{"compound": "SnSiO4", "space_group": "C2", "system": "at 2 GPa", "method": "PBE+D3(BJ)", "CBM effective mass [m_e]": 0.57}
{"compound": "Ba₂O₆SnTi", "space_group": "P4/mmm", "system": "+3% [110] uniaxial strain", "method": "PBEsol", "remark": "doubtful", "CBM effective mass [m_e]": 0.67}
{"compound": "K2Ca2Cl5Br", "space_group": "Cmmm", "method": "rev-vdW-DF2", "CBM effective mass [m_e]": 0.44}
{"compound": "orthorhombic silicon disulfide", "method": "r2SCAN+rVV10", "CBM effective mass [m_e]": 0.86}
{"compound": "In8Te4Se3S", "system": "sheet", "method": "GLLB-SC", "CBM effective mass [m_e]": 0.22}
{"compound": "KMoS2", "space_group": "P-1", "method": "SCAN", "CBM effective mass [m_e]": 0.59}
{"compound": "ordered MgS₀.₇₅Te₀.₂₅", "space_group": "Pm", "system": "ε = +2.25% along [010], all other strain components zero", "method": "PW91", "CBM effective mass [m_e]": 0.23}
{"compound": "AgCuF₄Na", "space_group": "Pc", "method": "LDA", "remark": "doubtful", "CBM effective mass [m_e]": 2.66}
{"compound": "AlGaInP₃", "space_group": "Cm", "system": "+1.5% isotropic strain within the (100) plane", "method": "r2SCAN", "CBM effective mass [m_e]": 0.14}
{"compound": "ordered Ge₀.₃₇₅Si₀.₆₂₅", "space_group": "Cm", "method": "PBE", "CBM effective mass [m_e]": 0.26}
{"compound": "beta-lead fluoride", "method": "SCAN", "CBM effective mass [m_e]": 0.73}
{"compound": "scandium(III) telluride", "system": "atomically thin sheet, +1% uniaxial strain along the shortest lattice vector", "method": "PBE", "remark": "doubtful", "CBM effective mass [m_e]": 0.52}